First-principles data

Formula	Space group	Case	Theory	Remark	Result
MoRe	Cmm2, orthorhombic	at 3 GPa	GGA-PBE	-	longest Mo bond length in the first coordination shell 2.732 Å; relative volume variation -0.943 %
TaW2MoSe8	Pmm2, orthorhombic	+2% biaxial strain in the (010) plane	PBE+D3(BJ)	-	longest Mo bond length in the first coordination shell 2.557 Å; strain along the (010) plane normal -0.678 %
TaMoAs2I2	Cm, monoclinic	+1% uniaxial strain along [010]	PBE+D3(BJ)	-	longest Mo bond length in the first coordination shell 2.778 Å; average transverse strain -0.180 %
Mo4Se3S5	Cm	-3.6% biaxial strain in the (100) plane	r2SCAN+D3(BJ)	-	longest Mo bond length in the first coordination shell 2.508 Å; strain along the (100) plane normal 1.565 %
ordered W0.25Mo0.75S1.5Se0.5	Cm, monoclinic	at 6 GPa	r2SCAN+D3(BJ)	-	longest Mo bond length in the first coordination shell 2.500 Å; relative volume variation -8.357 %
SnMoO5	P21/m	+0.8% biaxial strain in the (001) plane	rev-vdW-DF2	-	longest Mo bond length in the first coordination shell 2.038 Å; strain along the (001) plane normal -0.751 %
ordered W0.25Mo0.75Te2	Pm, monoclinic	-1.5% biaxial strain in the (001) plane	PBE+D3(BJ)	-	longest Mo bond length in the first coordination shell 2.836 Å; strain along the (001) plane normal 2.055 %
molybdenum trioxide	-	2D sheet	GGA-PBEsol	doubtful	longest Mo bond length in the first coordination shell 2.116 Å